First-principles data

MgZrInGa (space group Pmmm) / r2SCAN / mean atoms-in-molecules (AIM) charge on Mg 1.50 e / mean atoms-in-molecules (AIM) charge on Zr 0.88 e / mean atoms-in-molecules (AIM) charge on In -1.16 e / mean atoms-in-molecules (AIM) charge on Ga -1.22 e
Li2MnHf2Se6 (space group C2/m) / HSE06 / calculated VBM–CBM gap 1.76 eV
C18H16Cl2N2O10 (space group P-1) / HSE06 / calculated direct band gap 2.83 eV / calculated band gap in the presence of spin-orbit coupling 2.81 eV
2H-vanadium(IV) sulfide (space group P6₃/mmc) / r2SCAN+rVV10 / single-crystal elastic constant C11 182 GPa / single-crystal elastic constant C12 54.8 GPa / single-crystal elastic constant C13 9.3 GPa / single-crystal elastic constant C33 44.8 GPa / single-crystal elastic constant C44 10.3 GPa